GaB3N3As (Cm, #8), lattice fixed to that of GaB3N3P by PBE+D3(BJ) (remark: doubtful) => DOS near EF (about ±0.2 eV) 0.065 states/eV per atom
ordered Ta0.5Nb0.5C (P3m1, #156), lattice fixed to that of TaNbN2 by rSCAN => DOS near EF (about ±0.2 eV) 0.598 states/eV per atom
rhodium by GGA-PBE => DOS near EF (about ±0.2 eV) 1.264 states/eV per atom, mean carrier speed at the Fermi energy 6.238 10⁵ m/s, Hill-averaged shear modulus GH 155.9 GPa, VRH-averaged elastic modulus E 389.6 GPa, elastic modulus C11 416.6 GPa, elastic modulus C12 180.6 GPa [lab value: shear modulus = 153 GPa, Young's modulus = 386 GPa (fcc), C11 = 413 GPa (single crystal), C12 = 194 GPa (single crystal)]
Ru3SiGe4 (P3m1), -2.25% biaxial strain in the (0001) plane, other dimensions held by SCAN => DOS near EF (about ±0.2 eV) 0.668 states/eV per atom
ordered MnS0.5Se0.5 (P3m1, #156), +1.6% equibiaxial strain in (10-10) by GGA-PBEsol (remark: not the ground state; doubtful) => DOS near EF (about ±0.2 eV) 0.400 states/eV per atom, DOS spin polarization near EF -40.12 %
Nb3ZrCN3 (Pm), -2.4% biaxial strain in the (001) plane by GGA-PBEsol => DOS near EF (about ±0.2 eV) 0.331 states/eV per atom, total energy per atom referenced to zero strain 27.55 meV atom⁻¹, half-trace of the in-plane stress tensor (compression negative) -17.42 GPa
B2 Mo0.5W0.5 (Pm-3m, #221) by GGA-PBE => DOS near EF (about ±0.2 eV) 0.542 states/eV per atom, Hill-averaged shear modulus GH 134.1 GPa, VRH-averaged elastic modulus E 347.4 GPa, elastic modulus C11 491.5 GPa, elastic modulus C12 179.2 GPa, elastic modulus C44 121.1 GPa
Pt3IrMo4 (Pmm2, #25), -2.25% equibiaxial strain in (001) by PW91 => DOS near EF (about ±0.2 eV) 0.535 states/eV per atom
NbZrCN (R3m, #160), -1% equibiaxial strain in (0001) by GGA-PBEsol => DOS near EF (about ±0.2 eV) 0.324 states/eV per atom, mean carrier speed at the Fermi energy 6.838 10⁵ m/s, total energy per atom referenced to zero strain 4.057 meV atom⁻¹, half-trace of the in-plane stress tensor (compression negative) -5.583 GPa
SnCSi6 (R3m, #160) by r²SCAN => DOS near EF (about ±0.2 eV) 0.057 states/eV per atom
tetragonal zirconium dihydride by GGA-PBEsol => DOS near EF (about ±0.2 eV) 0.214 states/eV per atom, mean carrier speed at the Fermi energy 4.344 10⁵ m/s
Ti2CS2 (I4/mmm, #139) by optB88-vdW (remark: doubtful) => DOS near EF (about ±0.2 eV) 0.247 states/eV per atom